With r2SCAN+U, we obtain for monoclinic sodium nickel tin oxide (Na2NiSnO4) (P2/m) an energy of formation of -1.8 eV per atom.
With PBEsol, we obtain for orthorhombic zirconium osmium gold antimonide (Zr3Os2AuSb3) (Imm2) an energy of formation of -0.6 eV per atom.
Calculations on monoclinic vanadium molybdenum oxide (V2Mo2O11) (C2) with r2SCAN+U yield an energy of formation of -2.1 eV per atom.
With r2SCAN, we obtain for SrZn3Al2 (P6/mmm) an energy of formation of -0.2 eV per atom.
With r2SCAN+rVV10, we obtain for BaSbF5 (P4/nmm) an energy of formation of -3.3 eV per atom.
Calculations on trigonal strontium bismuth tin sulfide (SrBi2SnS5) (P3m1) with r2SCAN yield an energy of formation of -0.8 eV per atom.
Calculations on Hf2Rh5PtB (Cm) with r2SCAN yield an energy of formation of -0.8 eV per atom.
With rev-vdW-DF2, we obtain for LiNO3 (R-3c) an energy of formation of -1.1 eV per atom. When it is measured, the formation enthalpy is -115.47 kcal/mol (298 K).
With PBEsol, we obtain for YTh3N5 (Cmcm) an energy of formation of -1.6 eV per atom.
Calculations on tetragonal Cu4AgBe3 intermetallic (P4/mmm) with r2SCAN yield an energy of formation of 0.0 eV per atom.
With HSE06, we obtain for rhombohedral Be2W2SiC4 (R-3m) an energy of formation of 0.0 eV per atom.
Calculations on orthorhombic potassium copper oxide (KCuO) (Cmcm) with r2SCAN+U yield an energy of formation of -1.1 eV per atom.
Calculations on BaMg6Si2As2 (R-3m) with r2SCAN yield an energy of formation of -0.6 eV per atom.
With r2SCAN+rVV10, we obtain for tetragonal Ga2ZnSiSb4 (I-42m) an energy of formation of -0.1 eV per atom.
Calculations on cubic WC with r2SCAN yield an energy of formation of 0.3 eV per atom. Experimentally, WC (P-6m2) has a formation enthalpy of -40.54 kJ/mol (298 K).
With HSE06, we obtain for tetragonal TiGeO4 (I-4) an energy of formation of -2.4 eV per atom.
With HSEsol, we obtain for rhombohedral lanthanum actinium silicide (LaAc3Si3) (R3c) an energy of formation of -0.7 eV per atom.
With r2SCAN, we obtain for monoclinic iron palladium selenide (Fe5Pd7Se8) (Pm) an energy of formation of -0.2 eV per atom.
Calculations on rhombohedral AlSi4C4N (R3m) with r2SCAN yield an energy of formation of -0.5 eV per atom.
Calculations on tetragonal AlInCuNaTe4 (I-4) with r2SCAN+rVV10 yield an energy of formation of -0.5 eV per atom.
With r2SCAN, we obtain for Th4C3As (R-3m) an energy of formation of -0.7 eV per atom.
Calculations on tetragonal Y3Ge6N11 (P4bm) with r2SCANh yield an energy of formation of -0.7 eV per atom.
With r2SCAN, we obtain for rhombohedral yttrium copper sulfide (YCu3S3) (R-3) an energy of formation of -1.0 eV per atom.
With r2SCAN+U, we obtain for rhombohedral MgNiB2O6 (R-3) an energy of formation of -2.2 eV per atom.